Calculated properties

Bi₅Ba₅O₁₃ (No. 5), (103) slab by band alignment in G0W0 (on r²SCAN's bands) → ionization energy (G0W0) 4.32 eV, G0W0 electron affinity of the most stable surface 3.37 eV